Simulation summary

Within ωB97M-V//r²SCAN+rVV10, the etch step (*Ge)(*Si)(*SiH)SiH + HCl(g) → (*Ge)(*Si)SiHCl + *SiH2 (HCl breaking the Si-Si dimer bond; Ge in place of one of the site's Si neighbours) on mono-H-terminated Si(100)-(2×1) (one H bonded to each dimer atom) (1.18 nm² surface cell) (remark: not checked against measurements) is found to have an adsorption energy before reaction (negative if bound) of -0.15 eV and a reaction energy (from the separated reactants to the product) of -1.04 eV.